Simulation summary

| crystal | symmetry | case | theory | result |
|---|---|---|---|---|
| tetragonal Ba₂Pd₃AuSn₄ | P4̄m2 | - | r2SCAN meta-GGA | a-axis lattice constant 4.781 Å; cell parameter along the c axis 10.89 Å |
| tetragonal Zr₂Ta₃NbN₂ | P4mm | - | HSE06 hybrid DFT | calculated energy gap 0.00 eV |
| monoclinic ordered ZnS₀.₃₇₅Te₀.₆₂₅ | Pm | neutral S vacancy (site 3 of 3), 32-site supercell, all Δμ = 0 relative to the elemental phases | PET-OMat-S (machine-learned potential) | energy of formation 3.31 eV |
| monoclinic Y₄CuIn | P2₁/m | - | DFT (PBEsol) | mean density of states in a window of roughly ±0.4 eV centred on EF 1.047 states/eV per atom |
| orthorhombic RuNi₃Si₈ | Fmmm | - | r2SCAN meta-GGA | mean density of states in a window of roughly ±0.4 eV centred on EF 0.204 states/eV per atom |
| AgInSe2O8 | C2/m | N substituting for O (site 2 of 3), 1 in 32 | HSE06 hybrid DFT | substitution energy 4.67 eV |
| orthorhombic Pb₃Ti₂SnO₉ | Pmm2 | neutral O vacancy (site 3 of 6), calculated in a cell of 30 atoms | r2SCAN meta-GGA | calculated max. energy gap near EF 1.892 eV; calculated E_LUMO − E_HOMO 0.265 eV |
| Ba₂InPbP | - | (010)-oriented film, thickness t ≈ 10 Å (ordered-cell indices) | r2SCAN meta-GGA | E_vac − E_CBM 3.05 eV |